First-principles data

tetragonal GaNi6Si (No. 123), +1% [110] uniaxial strain
functional: SevenNet-l3i5 (machine-learned potential)
strain energy: 0.669 meV/atom
σ_uniaxial (tensile > 0): 1.908 GPa